Calculated properties

r2SCAN+rVV10 run on Hf(OEt)4 adsorbed on bare Co(0001), coverage 0.68 per nm², intact finished: shortest Hf(adsorbate)-Co(surface) bond length = 2.69 Å, shortest O(adsorbate)-Co(surface) bond length = 2.08 Å, largest Hf-O bond length change upon adsorption = 0.204 Å, largest C-O bond length change upon adsorption = 0.054 Å, largest-magnitude change in C-C bond length on adsorption (signed) = -0.010 Å